DFT results

C₁₂H₁₀Na₂O₆P₂ (C2/c); r2SCAN+rVV10; shear modulus: 11.3 GPa; Young's modulus: 29.8 GPa; Poisson ratio: 0.32; density: 1.86 g/cm³; hydrostatic bulk modulus: 19.3 GPa; universal anisotropy index: 4.8
Nd₂OSeF₂ (P6₃/m); r²SCAN; shear modulus: 47.8 GPa; Young's modulus: 122 GPa; Poisson ratio: 0.27; density: 6.52 g/cm³; hydrostatic bulk modulus: 88.8 GPa; universal anisotropy index: 0.10
Eu₂(C₂O₄)(HPO₃)₂·4H₂O (P1̄); r²SCAN; shear modulus: 21.2 GPa; Young's modulus: 54.3 GPa; Poisson ratio: 0.28; density: 3.20 g/cm³; hydrostatic bulk modulus: 35.2 GPa; universal anisotropy index: 2.2
Zr₃GeTe₃ (I4₁32); r2SCAN+rVV10; shear modulus: 46.4 GPa; Young's modulus: 114 GPa; Poisson ratio: 0.23; density: 6.74 g/cm³; hydrostatic bulk modulus: 68.9 GPa; universal anisotropy index: 0.74
ScRuGa₂ (P2₁/m); r²SCAN; shear modulus: 53.7 GPa; Young's modulus: 141 GPa; Poisson ratio: 0.31; density: 7.24 g/cm³; hydrostatic bulk modulus: 126 GPa; universal anisotropy index: 0.73
YAu₂ (I4/mmm); r²SCAN; shear modulus: 39.4 GPa; Young's modulus: 105 GPa; Poisson ratio: 0.34; density: 12.8 g/cm³; hydrostatic bulk modulus: 106 GPa; universal anisotropy index: 0.88
Rb₃Pr₃P₄S₁₆ (P1̄); r2SCAN+rVV10; shear modulus: 10.6 GPa; Young's modulus: 27.1 GPa; Poisson ratio: 0.28; density: 3.16 g/cm³; hydrostatic bulk modulus: 19.4 GPa; universal anisotropy index: 1.6
YSc₂As₃ (P3̄m1); r²SCAN; shear modulus: 58.8 GPa; Young's modulus: 144 GPa; Poisson ratio: 0.23; density: 5.10 g/cm³; hydrostatic bulk modulus: 87.7 GPa; universal anisotropy index: 0.36